Computed values

At the DFT (PBEsol) level, a neutral N vacancy (site 4 of 4) in ordered In₀.₇₅Al₀.₂₅N [P3m1, No. 156] (32 atoms per supercell, pure elements as reference) shows an E_form of 1.51 eV.
According to PBE+D3(BJ), neutral antisite Sb on the Al sublattice (next to 3 As and 1 Sb) in Al₂As₃In₄Sb₃ [P1, No. 1] (24 atoms per supercell, pure elements as reference) (remark: doubtful: it includes the strain energy of another functional's geometry) has an E_form of 1.30 eV.